ferroelectric Pca2_1 Hf₀.₅Zr₀.₅O₂(001) film sandwiched between O-terminated RuO₂(100) electrodes under short-circuit conditions, 8 cation planes thick, ordered alloy, rutile RuO2 strained to fit the film, abrupt single-domain model, polarization counted from cubic fluorite, with 1 O added for each outermost cation at its top interface by r²SCAN+rVV10 (remark: not checked against measurements; carriers spilled into the film in r2SCAN+rVV10, so barriers and fields reflect a pinned band edge, not the interface; sensitive to spin) → ΦBn(P↑) − ΦBn(P↓), averaged over both interfaces 1.40 eV
gas-phase ligand exchange Hf(N(CH3)2)3Cp + AlCl3 → Hf(N(CH3)2)3Cl + AlCpCl2 by ωB97M-V//ωB97X-D3(BJ) → Eckart tunneling correction factor for the highest transition state at 100 °C 1, Eckart tunneling correction factor for the highest transition state at 200 °C 1, Eckart tunneling correction factor for the highest transition state at 300 °C 1, Eckart tunneling correction factor for the highest transition state at 400 °C 1
tellurantimony (antimony telluride), boron dopant on a tellurium site (B(Te)), 6c site, 3-fold coordinated by antimony, average site–Sb distance 3.00 Å by DD-RSH-CAM + a hydrogenic model with r²SCAN's band mass (remark: an unsure finite-size correction; spin-orbit coupling matters here, and is left out; this method missed its lab check) → (0/−) CTL above the VBM 0.00 eV, (0/−) CTL below the CBM 0.28 eV
zinc-blende cadmium telluride (F4̄3m), defect pair of a cadmium vacancy and an interstitial hydrogen atom (V(Cd)–Hᵢ), net charge +1 e by r2SCAN meta-GGA (remark: such values missed their lab check, which had only other elements) → Te 3d binding energy shift relative to defect-free bulk in the initial-state approximation (single atom 2.4 Å from the defect centre) 0.81 eV, initial-state Te 3d core-level binding-energy shift relative to the perfect crystal, averaged over 2 atoms 2.7 Å from the defect center 0.78 eV, Te 3d binding energy shift relative to defect-free bulk in the initial-state approximation (single atom 2.8 Å from the defect centre) -0.26 eV, initial-state Cd 3d core-level binding-energy shift relative to the perfect crystal, averaged over 3 atoms 4.2 Å from the defect center 0.34 eV, initial-state Cd 3d core-level binding-energy shift relative to the perfect crystal, averaged over 2 atoms 4.6 Å from the defect center 0.06 eV, initial-state Cd 3d core-level binding-energy shift relative to the perfect crystal, averaged over 2 atoms 4.7 Å from the defect center 0.22 eV
bixbyite-structure In₂O₃(111) surface hydroxylated with 3.4 bridge-bonded OH per nm², reaction O-InMe2* + OH → O-InMe(OH)* + Me (ligand's substitution by a radical; following O-H* + InMe3 → O-InMe2* + CH4; the grafted In is bonded to one O and one OH of the surface), 1.78 nm² surface cell by HSE06-D3(BJ)//r²SCAN+rVV10 (remark: not checked against measurements) → energy of reaction from isolated reactants to isolated products, at the best site identified -1.37 eV, reaction energy excluding product desorption (separated reactants to adsorbed products) -1.17 eV
rutile tin dioxide, defect pair of an indium dopant on a tin site and a nitrogen dopant on an oxygen site (In(Sn)–N(O)), most stable geometry for each charge state by DD-r²SCAN (remark: the pair may not be bound; its two charges lie on unlike sites or axes; not checked against measurements) → (3+/−) CTL above the VBM 1.91 eV, pressure coefficient of the energy separation from the VBM up to the (+3/-1) level -4 meV/GPa, pressure coefficient of EC − ε(+3/-1) 58 meV/GPa
amorphous Ga-Zn-O with Ga:Zn = 1:5, O atom (bonded to 4 Zn; 2.72 Å from the defect) at interstitial H (charge -1; as a hydroxyl; nearest metals Zn at 2.3 Å, Zn at 2.3 Å, Zn at 2.4 Å, Zn at 2.6 Å and Zn at 2.9 Å) by r2SCAN meta-GGA (remark: not checked against measurements; a learned potential made the glass; it may ionize in a larger cell; metals trap two of the electrons, and in HSE06 such forms are almost never as stable as charge +1; includes a lasting rearrangement of the glass; without the cell's charged background, about 0.2 eV higher per unit of positive charge; with the core hole its sign may differ) → initial-state O 1s core-level binding energy shift relative to the O average in the defect-free film 0.13 eV, initial-state oxygen 1s core-electron binding energy minus that of the same atom without the defect 0.14 eV
iridium (Ir) (Fm3̄m), cleavage fracture on a (111) plane decorated with Pd_Ir substitutional defects, 3.91 Pd atoms/nm² (1 per 4 primitive surface cells), charge-neutral supercell, cleaved between atomic layers 2.22 Å apart by RPBE on rescaled r²SCAN geometries (remark: not checked against measurements) → relaxed cleavage energy (sum over both faces) 3.82 J/m²